Simulation summary

formula; symmetry; system; method; remark; maximum zone-center phonon frequency (no LO-TO splitting) [cm-1]
Co₂GeTi; Fm3̄m, cubic; +2% equibiaxial strain in (110); DFT-r2SCAN; without LO-TO splitting; 263
SrGe2Br6; C2/m; -; rVV10; without LO-TO splitting; 174
AlSSbZn; R3m, rhombohedral; -; PET-OMAD-S (machine-learned potential); without LO-TO splitting; 412
F₆TiZn; C2/m, monoclinic; -; PET-MAD-S 1.6 (machine-learned potential); without LO-TO splitting; 654